A surface Hf atom (bonded to H and 6 O; 0.8 Å below the adsorbate-free surface's top heavy atom) beside reacted SiH4 (split into SiH3 (on O) and H (on Hf)) on bare m-HfO2(-111) surface (coverage = 0.76/nm2) was studied in r²SCAN ΔSCF on r²SCAN+rVV10 geometries (remark: its lab check passed, but had no case like this; its calibration, in a metal, may not carry over; other products may be lower; less sure for a transition metal in a compound), where its Hf 4f7/2 core-electron binding energy (CEBE) from the adsorbate-free substrate's vacuum level on a scale anchored to one measured line equals 21.12 eV.